amorphous In-Ga oxide (In:Ga = 3:1), mean spectrum of 8 random O atoms, defect-free, quenched sample 6, 1 eV broadening, energy scale calibrated to ZnO's measured peak; r2SCAN with a full core hole (remark: not checked against measurements; a learned potential made the glass); X-ray absorption cross-section σ at O K-edge peak 1 of 2: 0.92 Mb; maximum cross-section σ_max of O K-edge absorption peak 2 of 2: 0.73 Mb
amorphous gallium zinc oxide with an atomic Ga:Zn ratio of 2:1, O atom (of a hydroxyl; neighbours Ga at 1.85 Å (which has 4 O), Ga at 2.09 Å (5 O); H at 0.987 Å; 0.99 Å from the defect) at interstitial H (charge +1; as a hydroxyl; nearest metals Ga at 2.3 Å, Ga at 2.4 Å, Ga at 2.6 Å, Zn at 2.6 Å and Zn at 3.0 Å), broadening = 1 eV, energy calibrated to expt. ZnO peak; r2SCAN with a full core hole (remark: not checked against measurements; a learned potential made the glass); X-ray absorption cross-section σ at O K-edge peak 1 of 3: 0.70 Mb; maximum cross-section σ_max of O K-edge absorption peak 2 of 3: 1.09 Mb; O K-edge XANES intensity at the top of peak 3 of 3 (as a cross section): 1.24 Mb
amorphous gallium zinc oxide with an atomic Ga:Zn ratio of 1:1, O atom (neighbours Ga at 1.81 Å (which has 4 O), Zn at 1.89 Å (4 O), Ga at 1.90 Å (3 O); 2.96 Å from the defect) at an O vacancy (charge 0; the missing O was bonded to 1 Ga and 2 Zn; nearest metals Ga at 1.5 Å, Zn at 1.8 Å, Zn at 2.1 Å, Ga at 2.8 Å and Ga at 3.3 Å), broadening = 1 eV, energy calibrated to expt. ZnO peak; LAK with a full core hole on r2SCAN geometries (remark: not checked against measurements; a learned potential made the glass); X-ray absorption cross-section σ at O K-edge peak 1 of 3: 1.09 Mb; maximum cross-section σ_max of O K-edge absorption peak 2 of 3: 0.58 Mb; O K-edge XANES intensity at the top of peak 3 of 3 (as a cross section): 0.46 Mb
amorphous indium gallium oxide with an atomic In:Ga ratio of 1:2, mean spectrum of 64 random O atoms, non-defective, convolved with a 1 eV broadening function, energies calibrated using the peak observed for ZnO; r2SCAN with a full core hole (remark: not checked against measurements; a learned potential made the glass); σ_peak of the O K-edge absorption (single peak): 0.99 Mb
amorphous indium gallium oxide with an atomic In:Ga ratio of 2:1, O atom (neighbours Ga at 1.92 Å (which has 5 O), In at 2.06 Å (6 O), In at 2.13 Å (6 O)), quenched, defect-free, sample ID 3, 1 eV broadening applied, energy calibrant: measured ZnO peak; r2SCAN with a full core hole (remark: not checked against measurements; a learned potential made the glass); X-ray absorption cross-section σ at O K-edge peak 1 of 3: 0.78 Mb; maximum cross-section σ_max of O K-edge absorption peak 2 of 3: 0.79 Mb; O K-edge XANES intensity at the top of peak 3 of 3 (as a cross section): 0.49 Mb
InGaZnO4 (amorphous, low density, 5.24 g/cm³), O atom (neighbours In at 2.05 Å (which has 4 O), In at 2.08 Å (5 O), In at 2.13 Å (6 O)), quenched, defect-free, sample ID 8, 1 eV broadening applied, energy calibrant: measured ZnO peak; r2SCAN with half a core hole (remark: not checked against measurements; a learned potential made the glass); X-ray absorption cross-section σ at O K-edge peak 1 of 2: 1.06 Mb; maximum cross-section σ_max of O K-edge absorption peak 2 of 2: 0.94 Mb
amorphous oxide with a metal composition of In:Ga:Zn = 4:2:3, O atom (of a hydroxyl; neighbours In at 2.17 Å (which has 5 O), In at 2.32 Å (6 O), In at 2.34 Å (6 O); H at 0.974 Å; 0.97 Å from the defect) at interstitial H (charge +1; as a hydroxyl; nearest metals Zn at 2.4 Å, In at 2.4 Å, In at 2.7 Å, In at 2.8 Å and In at 3.0 Å), broadening = 1 eV, energy calibrated to expt. ZnO peak; r2SCAN with a full core hole (remark: not checked against measurements; a learned potential made the glass); X-ray absorption cross-section σ at O K-edge peak 1 of 4: 0.97 Mb; maximum cross-section σ_max of O K-edge absorption peak 2 of 4: 1.28 Mb; O K-edge XANES intensity at the top of peak 3 of 4 (as a cross section): 0.70 Mb; oxygen K-edge X-ray absorption cross section at peak 4 of 4: 0.38 Mb
amorphous oxide with a metal composition of In:Ga:Zn = 5:1:3, O atom (neighbours In at 2.07 Å (which has 5 O), In at 2.10 Å (5 O), In at 2.18 Å (5 O), In at 2.46 Å (6 O)), quenched, defect-free, sample ID 5, 1 eV broadening applied, energy calibrant: measured ZnO peak; r2SCAN with a full core hole (remark: not checked against measurements; a learned potential made the glass); X-ray absorption cross-section σ at O K-edge peak 1 of 2: 0.97 Mb; maximum cross-section σ_max of O K-edge absorption peak 2 of 2: 1.12 Mb
amorphous gallium zinc oxide with an atomic Ga:Zn ratio of 1:2, O atom (neighbours Ga at 1.79 Å (which has 4 O), Zn at 1.87 Å (4 O), Zn at 1.93 Å (4 O)), quenched, defect-free, sample ID 2, 1 eV broadening applied, energy calibrant: measured ZnO peak; r2SCAN with half a core hole (remark: not checked against measurements; a learned potential made the glass); X-ray absorption cross-section σ at O K-edge peak 1 of 2: 1.11 Mb; maximum cross-section σ_max of O K-edge absorption peak 2 of 2: 0.47 Mb
amorphous Ga-Zn oxide (Ga:Zn = 1:5), O atom (neighbours Zn at 1.92 Å (which has 4 O), Zn at 1.96 Å (4 O), Zn at 1.96 Å (4 O), Zn at 2.00 Å (4 O)), defect-free, quenched sample 7, 1 eV broadening, energy scale calibrated to ZnO's measured peak; r2SCAN with half a core hole (remark: not checked against measurements; a learned potential made the glass); X-ray absorption cross-section σ at O K-edge peak 1 of 4: 0.85 Mb; maximum cross-section σ_max of O K-edge absorption peak 2 of 4: 1.29 Mb; O K-edge XANES intensity at the top of peak 3 of 4 (as a cross section): 0.60 Mb; oxygen K-edge X-ray absorption cross section at peak 4 of 4: 0.55 Mb
amorphous oxide with a metal composition of In:Ga:Zn = 1:3:2, O atom (neighbours Zn at 1.93 Å (which has 5 O), Ga at 1.94 Å (3 O), Zn at 2.10 Å (4 O), Zn at 2.10 Å (4 O); 3.27 Å from the defect) at an O vacancy (charge 0; the missing O was bonded to 2 Ga and 2 Zn; nearest metals Zn at 1.5 Å, Ga at 1.5 Å, Zn at 2.3 Å, Ga at 2.3 Å and Ga at 3.5 Å), broadening = 1 eV, energy calibrated to expt. ZnO peak; r2SCAN with a full core hole (remark: not checked against measurements; a learned potential made the glass); X-ray absorption cross-section σ at O K-edge peak 1 of 2: 1.12 Mb; maximum cross-section σ_max of O K-edge absorption peak 2 of 2: 0.54 Mb
amorphous indium zinc oxide with an atomic In:Zn ratio of 1:2, O atom (neighbours Zn at 1.96 Å (which has 4 O), Zn at 2.00 Å (4 O), Zn at 2.04 Å (4 O), In at 2.30 Å (6 O)), quenched, defect-free, sample ID 2, 1 eV broadening applied, energy calibrant: measured ZnO peak; LAK with a full core hole on r2SCAN geometries (remark: not checked against measurements; a learned potential made the glass); X-ray absorption cross-section σ at O K-edge peak 1 of 3: 1.08 Mb; maximum cross-section σ_max of O K-edge absorption peak 2 of 3: 0.97 Mb; O K-edge XANES intensity at the top of peak 3 of 3 (as a cross section): 0.38 Mb
amorphous indium zinc oxide with an atomic In:Zn ratio of 5:1, O atom (of a hydroxyl; neighbours Zn at 2.04 Å (which has 5 O), In at 2.23 Å (5 O), In at 2.36 Å (6 O); H at 0.992 Å; 0.99 Å from the defect) at interstitial H (charge +1; as a hydroxyl; nearest metals Zn at 2.4 Å, In at 2.6 Å, Zn at 2.7 Å, In at 2.7 Å and In at 2.8 Å), broadening = 1 eV, energy calibrated to expt. ZnO peak; r2SCAN with a full core hole (remark: not checked against measurements; a learned potential made the glass); σ_peak of the O K-edge absorption (single peak): 1.39 Mb
amorphous oxide with a metal composition of In:Ga:Zn = 3:1:2, O atom (neighbours Ga at 1.92 Å (which has 5 O), Zn at 2.07 Å (4 O), In at 2.14 Å (5 O), Zn at 2.22 Å (5 O)), quenched, defect-free, sample ID 6, 1 eV broadening applied, energy calibrant: measured ZnO peak; r2SCAN with half a core hole (remark: not checked against measurements; a learned potential made the glass); X-ray absorption cross-section σ at O K-edge peak 1 of 3: 1.51 Mb; maximum cross-section σ_max of O K-edge absorption peak 2 of 3: 0.82 Mb; O K-edge XANES intensity at the top of peak 3 of 3 (as a cross section): 0.38 Mb
amorphous oxide with a metal composition of In:Ga:Zn = 3:2:1, O atom (neighbours Zn at 2.00 Å (which has 4 O), In at 2.08 Å (5 O), In at 2.23 Å (6 O), In at 2.27 Å (6 O)), quenched, defect-free, sample ID 7, 1 eV broadening applied, energy calibrant: measured ZnO peak; LAK with a full core hole on r2SCAN geometries (remark: not checked against measurements; a learned potential made the glass); X-ray absorption cross-section σ at O K-edge peak 1 of 4: 1.33 Mb; maximum cross-section σ_max of O K-edge absorption peak 2 of 4: 0.65 Mb; O K-edge XANES intensity at the top of peak 3 of 4 (as a cross section): 0.60 Mb; oxygen K-edge X-ray absorption cross section at peak 4 of 4: 0.45 Mb
amorphous In-Ga-Zn oxide (In:Ga:Zn = 2:1:3), O atom (neighbours Zn at 1.97 Å (which has 4 O), In at 2.14 Å (5 O), Zn at 2.20 Å (4 O), In at 2.29 Å (6 O)), defect-free, quenched sample 4, 1 eV broadening, energy scale calibrated to ZnO's measured peak; LAK with a full core hole on r2SCAN geometries (remark: not checked against measurements; a learned potential made the glass); X-ray absorption cross-section σ at O K-edge peak 1 of 4: 0.72 Mb; maximum cross-section σ_max of O K-edge absorption peak 2 of 4: 0.71 Mb; O K-edge XANES intensity at the top of peak 3 of 4 (as a cross section): 0.86 Mb; oxygen K-edge X-ray absorption cross section at peak 4 of 4: 0.81 Mb
amorphous oxide with a metal composition of In:Ga:Zn = 1:3:6, O atom (neighbours Ga at 1.89 Å (which has 4 O), Zn at 2.00 Å (4 O), In at 2.15 Å (5 O), Zn at 2.16 Å (3 O); 2.4 Å from the defect) at an O vacancy (charge 0; the missing O was bonded to 1 Ga and 3 Zn; nearest metals Zn at 1.5 Å, Ga at 2.2 Å, Zn at 2.4 Å, Zn at 2.6 Å and Ga at 3.1 Å), broadening = 1 eV, energy calibrated to expt. ZnO peak; r2SCAN with half a core hole (remark: not checked against measurements; a learned potential made the glass; it may ionize in a larger cell); X-ray absorption cross-section σ at O K-edge peak 1 of 3: 1.15 Mb; maximum cross-section σ_max of O K-edge absorption peak 2 of 3: 1.07 Mb; O K-edge XANES intensity at the top of peak 3 of 3 (as a cross section): 0.63 Mb
amorphous Ga-Zn oxide (Ga:Zn = 5:1), O atom (neighbours Ga at 1.80 Å (which has 4 O), Ga at 1.82 Å (5 O), Zn at 2.09 Å (5 O); 3.04 Å from the defect) at an O vacancy (charge +2; the missing O was bonded to 3 Ga; nearest metals Ga at 2.6 Å, Ga at 2.7 Å, Ga at 2.8 Å, Ga at 3.0 Å and Ga at 3.4 Å), 1 eV broadening, energy scale calibrated to ZnO's measured peak; r2SCAN with half a core hole (remark: not checked against measurements; a learned potential made the glass); X-ray absorption cross-section σ at O K-edge peak 1 of 2: 1.02 Mb; maximum cross-section σ_max of O K-edge absorption peak 2 of 2: 0.98 Mb
amorphous In-Ga-Zn oxide (In:Ga:Zn = 3:1:1), O atom (neighbours Zn at 2.02 Å (which has 5 O), In at 2.18 Å (6 O), In at 2.25 Å (6 O), In at 2.25 Å (6 O)), defect-free, quenched sample 7, 1 eV broadening, energy scale calibrated to ZnO's measured peak; r2SCAN with a full core hole (remark: not checked against measurements; a learned potential made the glass); X-ray absorption cross-section σ at O K-edge peak 1 of 2: 1.45 Mb; maximum cross-section σ_max of O K-edge absorption peak 2 of 2: 0.76 Mb
amorphous indium zinc oxide with an atomic In:Zn ratio of 1:5, O atom (of a hydroxyl; neighbours Zn at 1.97 Å (which has 5 O), Zn at 2.03 Å (5 O), Zn at 2.10 Å (5 O); H at 0.969 Å; 0.97 Å from the defect) at interstitial H (charge +1; as a hydroxyl; nearest metals Zn at 2.4 Å, Zn at 2.5 Å, Zn at 2.6 Å, Zn at 2.6 Å and Zn at 2.7 Å), broadening = 1 eV, energy calibrated to expt. ZnO peak; LAK with a full core hole on r2SCAN geometries (remark: not checked against measurements; a learned potential made the glass; includes a lasting rearrangement of the glass); X-ray absorption cross-section σ at O K-edge peak 1 of 2: 1.03 Mb; maximum cross-section σ_max of O K-edge absorption peak 2 of 2: 1.38 Mb
amorphous In-Ga oxide (In:Ga = 1:1), O atom (neighbours Ga at 1.87 Å (which has 5 O), In at 2.13 Å (6 O), In at 2.20 Å (6 O), In at 2.31 Å (6 O)), defect-free, quenched sample 7, 1 eV broadening, energy scale calibrated to ZnO's measured peak; r2SCAN with a full core hole (remark: not checked against measurements; a learned potential made the glass); X-ray absorption cross-section σ at O K-edge peak 1 of 4: 1.37 Mb; maximum cross-section σ_max of O K-edge absorption peak 2 of 4: 0.59 Mb; O K-edge XANES intensity at the top of peak 3 of 4 (as a cross section): 0.64 Mb; oxygen K-edge X-ray absorption cross section at peak 4 of 4: 0.69 Mb
amorphous oxide with a metal composition of In:Ga:Zn = 2:2:1, O atom (neighbours Zn at 1.89 Å (which has 4 O), In at 2.03 Å (5 O), In at 2.17 Å (6 O)), quenched, defect-free, sample ID 6, 1 eV broadening applied, energy calibrant: measured ZnO peak; LAK with a full core hole on r2SCAN geometries (remark: not checked against measurements; a learned potential made the glass); X-ray absorption cross-section σ at O K-edge peak 1 of 3: 0.75 Mb; maximum cross-section σ_max of O K-edge absorption peak 2 of 3: 0.96 Mb; O K-edge XANES intensity at the top of peak 3 of 3 (as a cross section): 0.44 Mb
amorphous indium zinc oxide with an atomic In:Zn ratio of 2:1, mean spectrum of 8 random O atoms, quenched, defect-free, sample ID 7, 1 eV broadening applied, energy calibrant: measured ZnO peak; r2SCAN with half a core hole (remark: not checked against measurements; a learned potential made the glass); X-ray absorption cross-section σ at O K-edge peak 1 of 2: 0.99 Mb; maximum cross-section σ_max of O K-edge absorption peak 2 of 2: 0.95 Mb
amorphous oxide with a metal composition of In:Ga:Zn = 1:4:1, O atom (neighbours Ga at 1.88 Å (which has 4 O), Ga at 1.95 Å (4 O), In at 2.19 Å (6 O), In at 2.58 Å (6 O)), quenched, defect-free, sample ID 7, 1 eV broadening applied, energy calibrant: measured ZnO peak; r2SCAN with half a core hole (remark: not checked against measurements; a learned potential made the glass); X-ray absorption cross-section σ at O K-edge peak 1 of 2: 1.55 Mb; maximum cross-section σ_max of O K-edge absorption peak 2 of 2: 1.18 Mb
amorphous In-Ga oxide (In:Ga = 1:5), O atom (neighbours Ga at 1.85 Å (which has 4 O), Ga at 1.88 Å (4 O), Ga at 1.97 Å (4 O); 2.48 Å from the defect) at an O vacancy (charge +2; the missing O was bonded to 4 Ga; nearest metals Ga at 2.1 Å, Ga at 2.3 Å, Ga at 2.4 Å, Ga at 2.7 Å and Ga at 3.1 Å), 1 eV broadening, energy scale calibrated to ZnO's measured peak; r2SCAN with half a core hole (remark: not checked against measurements; a learned potential made the glass; includes a lasting rearrangement of the glass); X-ray absorption cross-section σ at O K-edge peak 1 of 2: 1.27 Mb; maximum cross-section σ_max of O K-edge absorption peak 2 of 2: 0.46 Mb